Simulation summary

HSE06 predicts that YScSi (P4/nmm) has a C33 of 193.8 GPa, a C44 of 58.85 GPa, a νH of 0.200, an isotropic aggregate VP of 6.443 km/s, a polycrystalline transverse sound velocity of 3.947 km/s and a Debye temperature from elastic constants of 457.6 K.

rVV10 predicts that Y5C (R-3m) has a C33 of 95.26 GPa, a C44 of 13.58 GPa, a νH of 0.292, an isotropic aggregate VP of 4.237 km/s, a polycrystalline transverse sound velocity of 2.294 km/s and a Debye temperature from elastic constants of 251.3 K.

r2SCAN gives Sn6PbSi3 (R3m) a C33 of 102.7 GPa, a C44 of 25.25 GPa, a νH of 0.267, an isotropic aggregate VP of 3.957 km/s, a polycrystalline transverse sound velocity of 2.233 km/s and a Debye temperature from elastic constants of 235.4 K.

HSE06 gives VMoSi2C4 (P3m1) a C33 of 457.4 GPa, a C44 of 44.00 GPa, a νH of 0.360, an isotropic aggregate VP of 8.384 km/s, a polycrystalline transverse sound velocity of 3.920 km/s and a Debye temperature from elastic constants of 591.1 K.

PBEsol gives TiV5Sb2 (P-4m2) a C33 of 249.0 GPa, a C44 of 44.66 GPa, a νH of 0.358, an isotropic aggregate VP of 5.756 km/s, a polycrystalline transverse sound velocity of 2.703 km/s and a Debye temperature from elastic constants of 368.4 K.

PBEsol gives Y2ScGaN (P4/mmm) a C33 of 212.7 GPa, a C44 of 74.49 GPa, a direction-averaged ωp of 3.119 eV, an ωp (basal plane) of 3.161 eV, a Drude plasma frequency for light polarized along c of 3.031 eV and an orientation-averaged ρλ product of 21.26 10⁻¹⁶ Ω m².

HSE06 predicts that BaAgGa (P4/nmm) has a C33 of 15.14 GPa, a C44 of 12.02 GPa, a νH of 0.290, an isotropic aggregate VP of 2.301 km/s, a polycrystalline transverse sound velocity of 1.252 km/s and a Debye temperature from elastic constants of 134.2 K.

PBEsol gives Hf4N2AsSb (P-6m2) a C33 of 302.2 GPa, a C44 of 139.0 GPa, a νH of 0.301, an isotropic aggregate VP of 4.832 km/s, a polycrystalline transverse sound velocity of 2.577 km/s and a Debye temperature from elastic constants of 342.5 K.